Calculated properties

In₂GaAsSb₂ (Imm2, #44), (010) face, 13.5 Å film / HSE06 / ionization potential: 4.84 eV
InScO₃ (indium scandium oxide) (C2/m, #12), (001) face, 19.7 Å film / PBEsol / ionization potential: 6.48 eV
HgZnSeTe (P3m1, #156), (11-20) face, 12.9 Å film / PBEsol / ionization potential: 5.27 eV
tetragonal LiInO₂, (001) face, 9.3 Å film / PBEsol / ionization potential: 5.31 eV